* cubic CoSi2 (110)/cubic InSb (110): r2SCAN+rVV10 shortest interatomic distance across the interface 2.51 Å, interface dipole Δ 0.577 eV
* cubic LuPd (110)/orthorhombic SrSnO3 (001): r2SCAN+rVV10 shortest interatomic distance across the interface 2.06 Å, interface dipole Δ -0.597 eV
* P6/mmm YSi2(10-11) on P-4m2 InGaSb2(100) [zincblende (110)]: r2SCAN+rVV10 shortest interatomic distance across the interface 2.45 Å, interface dipole Δ -0.400 eV
* I4/mcm CoSn2(101) on F-43m SiC(110): r2SCAN+rVV10 shortest interatomic distance across the interface 1.99 Å, interface dipole Δ -0.528 eV
* cubic ZrN (100)/orthorhombic BaTiO3 (100): r2SCAN+rVV10 shortest interatomic distance across the interface 2.08 Å, interface dipole Δ -2.09 eV
* hexagonal Ti3Se4 (10-10)/tetragonal AlGaAs2 (100) [zincblende (110)]: r2SCAN+rVV10 shortest interatomic distance across the interface 2.50 Å, interface dipole Δ -0.955 eV
* cubic HfO2 (110)/trigonal SiO2 (10-11), lattice match 3: r2SCAN+rVV10 shortest interatomic distance across the interface 1.61 Å
* fcc Cu (100)/tetragonal SrS2 (112): r2SCAN+rVV10 shortest interatomic distance across the interface 2.22 Å, interface dipole Δ 1.28 eV